Computed values

Compound	Symmetry	Theory	Result
BaAgGa2Sn	#44	r2SCAN meta-GGA	volume 24.9 Å³ per atom
NbIrB3	#63	r2SCAN meta-GGA	wavelength (dip in reflectance) 550 nm; reflectance (dip in reflectance) 51 %
MnN (manganese mononitride)	#194	r2SCAN meta-GGA	electrons per atom (filled shells, Mn 3d) 5.2; band centre from the Fermi level (filled shells, Mn 3d) -3.89 eV; electrons per atom (filled shells, N 2p) 4.3; band centre from the Fermi level (filled shells, N 2p) -5.03 eV
YIr2Ga2	#139	r2SCAN meta-GGA	volume 18.1 Å³ per atom
Sr2LaInSe4	P2/m	r2SCAN+rVV10	field gradient Vzz (La) -6.61 ×10²¹ V/m²; field gradient's asymmetry (La) 0.26; quadrupole coupling size (La) 32.9 MHz; highest NQR line (La) 7.00 MHz; field gradient Vzz (In) -0.69 ×10²¹ V/m²; field gradient's asymmetry (In) 0.84
Cs3HgH5	#140	r2SCAN shifted to the HSE06 gap	refractive index at long wavelengths 1.80; electronic permittivity 3.25; refractive index at 589 nm 1.86; birefringence at long wavelengths 0.026; birefringence at 589 nm 0.031; Abbe number 19
Cs4Na2BiAs	P-6m2	r2SCAN+rVV10	volume 42.6 Å³ per atom
Sr3YNi2O8	Amm2	HSE06 hybrid DFT	computed band gap 0.00 eV
KTlCdF6	#149	r2SCAN meta-GGA	energy above hull 53 meV/atom; cohesive energy 3.42 eV/atom; density 4.75 g/cm³; formation energy with spin-orbit coupling -2.373 eV/atom
Ba2SrPt	#52	r2SCAN meta-GGA	volume 48.5 Å³ per atom
SrScPd	#129	r2SCAN meta-GGA	mean Bader charge (Sr) 1.23 e; mean Bader charge (Sc) 1.37 e; mean Bader charge (Pd) -2.59 e
Ba6As3N	#148	r2SCAN+rVV10	electrons per atom (filled shells, N 2p) 4.8; band centre from the valence band top (filled shells, N 2p) -0.56 eV